When a surface Ru atom (bonded to 2 H and 9 Ru, and to N of the adsorbate; level with the adsorbate-free surface's top heavy atom; one of 3 alike) beside intact adsorbed NH on Ru(0001) with one fcc-bound H atom per top-layer Ru atom (coverage 0.99 per nm²) is calculated with r2SCAN ΔSCF on r2SCAN+rVV10 geometries (remark: at best metastable, as a reacted form is lower; a bond of the surface opens), the Ru 3d5/2 XPS peak position on a Fermi-referenced binding-energy scale calibrated with one measured line is 280.00 eV, the ΔBE(Ru 3d5/2) vs. the substrate peak is 0.01 eV, the initial-state contribution to the Ru 3d5/2 core-level shift relative to the substrate peak is 0.02 eV and the final-state (screening) contribution to the Ru 3d5/2 binding energy shift from the substrate line is -0.01 eV.